DFT results

rev-vdW-DF2 with HSE06 band edges predicts that interstitial Ar in ZnInGaO4 (R3m) (with the pure elements as reservoirs) (remark: a lower state may be missing; not checked against measurements) has a formation energy with Fermi level in mid gap of 5.09 eV and a most stable charge with Fermi level in mid gap of 2 e. r²SCAN+rVV10//rev-vdW-DF2 gives the CH2CHCCH adsorbate on Ru(10-11) (remark: the same calculation in rev-vdW-DF2 missed its lab check on binding energies) a harmonic free energy of adsorption at 10 Pa (200 °C) of -3.26 eV, a harmonic free energy of adsorption at 10 Pa (300 °C) of -2.96 eV and a harmonic free energy of adsorption at 10 Pa (400 °C) of -2.66 eV. detailed balance with unit sticking on optB88-vdW//rev-vdW-DF2 predicts that surface-bound CH3NC(CH3)NCH2 on aluminum-terminated θ-CuAl2(001) (remark: the same calculation in rev-vdW-DF2 missed its lab check on binding energies) has a log10 of the desorption rate constant in s⁻¹ (200 °C) of -17.9, a log10 of the desorption rate constant in s⁻¹ (300 °C) of -11.5 and a log10 of the desorption rate constant in s⁻¹ (400 °C) of -7.0. rev-vdW-DF2 predicts that the Mo(CH3)Cl4 adsorbate on Mo(111) (remark: this method missed its lab check; some starts fell apart, so it may be short-lived) has a formation energy (against Mo(s), CH4(g), HCl(g) and H2(g)) of -6.20 eV. r²SCAN + a Boltzmann size-effect model predicts that PdAl2 (Fm-3m, No. 225) (monocrystalline, zero surface specularity, mean over crystallographic orientations) (remark: not checked against measurements; its bulk resistivity comes from a calculation that missed its lab check) has a thin-film resistivity at 295 K (5 nm thick) of 13.6 μΩ cm, a thin-film resistivity at 295 K (10 nm thick) of 10.0 μΩ cm, a thin-film resistivity at 295 K (20 nm thick) of 8.12 μΩ cm and a thin-film resistivity at 295 K (50 nm thick) of 6.95 μΩ cm. LAK on r²SCAN geometries gives an O atom (bonded to 2 In and 2 Ga; 3.44 Å from the defect) at interstitial H (charge +1; as a hydroxyl; nearest metals In at 2.6 Å, Ga at 2.8 Å, In at 2.8 Å, Ga at 3.0 Å and Ga at 3.0 Å) in amorphous In-Ga oxide (In:Ga = 1:1) (remark: such values missed their lab check; a learned potential made the glass) a quadrupole coupling C_Q of ¹⁷O of 3.90 MHz. HSE06 ΔSCF on r²SCAN geometries gives the N_i–O_i complex in diamond cubic silicon (Fd-3m, No. 227) (charge +1, atom: O with 3 Si at 1.77 to 1.83 Å, part of the defect) (remark: such values missed their lab check; one k-point can split like atoms by about 0.3 eV) a core-level O 1s binding-energy shift (relative to interstitial O at charge 0) of 2.16 eV. r²SCAN gives an O atom (bonded to 3 In and 1 Zn; 2.62 Å from the defect) at an O vacancy (charge 0; the missing O was bonded to 2 In, 1 Ga and 1 Zn; nearest metals Ga at 1.7 Å, Zn at 1.7 Å, In at 2.5 Å, In at 3.0 Å and Ga at 3.5 Å) in amorphous mixed oxide of indium, gallium and zinc in the atomic proportions 5:1:3 (remark: not checked against measurements; a learned potential made the glass; with the core hole its sign may differ) an initial-state O 1s binding-energy shift (relative to its element's mean in the defect-free film) of 0.33 eV and an initial-state O 1s binding-energy shift (relative to the same atom without the defect) of 0.10 eV.